Computed values

An added Se atom (bonded to 2 Si at 2.19 to 2.23 Å with an angle of 98°; 5.6 Å into the amorphous Si3N4 from the interface) at an N dangling bond (backed by two Si) with Se in place of the N (charge 0; 5.6 Å into the amorphous Si3N4 from the interface) in a stack of layer of SiO$_{2}$ on top of Si$_{3}$N$_{4}$ was studied in HSE06 ΔSCF (remark: atoms' shifts narrowly missed their lab check; one small model of the interface), where its offset of the Se 3d binding energy, referenced to the amorphous Si$_{3}$N$_{4}$ VBM, from the vacuum-referenced value for H$_{2}$Se vapor equals -9.51 eV.